Q: What does HSEsol give for a neutral Ge vacancy in a sheet of AlGeTe3 (40-atom cell)?
A: The calculated maximum gap around the Fermi energy is 0.827 eV and the largest on-site spin moment is 0.146 μB.